{"formula": "Fe2MgO3", "sg": "Immm, #71", "xc": "LDA", "remark": "doubtful: it includes the strain energy of another functional's geometry", "energy of formation [eV/atom]": -1.68}
{"formula": "AuV4C2P", "sg": "P-6m2, #187", "xc": "PET-OMat-S (machine-learned potential)", "lowest optical phonon at the zone centre (negative if imaginary) [cm⁻¹]": 72.66}
{"formula": "CuSrBaO2Se", "sg": "I4/mmm, #139", "xc": "HSEsol", "remark": "without LO-TO splitting", "top optical phonon [cm-1]": 498}
{"formula": "PbZr2HfO8", "sg": "I-42m, #121", "xc": "HISS+SOC", "remark": "doubtful: it includes the strain energy of another functional's geometry", "energy of mixing from Zr3PbO8 and Hf3PbO8 in the I-42m structure [meV/atom]": -1.278}
{"formula": "Sn2Pb3MgTe6", "sg": "C2/m, #12", "xc": "HSE06", "remark": "doubtful: it includes the strain energy of another functional's geometry", "energy of formation [eV/atom]": -0.47}
{"formula": "ordered Si0.5Sn0.5", "sg": "Cm, #8", "case": "at 6 GPa", "xc": "PBEsol", "volume [Å³/atom]": 24.5}
{"formula": "AuNbTi", "sg": "P4/nmm, #129", "xc": "PBEsol+DMFT", "largest lasting moment of a d shell in the paramagnet [μB]": 0.126, "largest instantaneous moment of a d shell [μB]": 1.751, "mass enhancement of the quasiparticles": 1.143}
{"formula": "Zn2SrBaO2S2", "sg": "P3m1, #156", "xc": "HSE06+BSE", "refractive index at 589 nm with excitons": 2.368}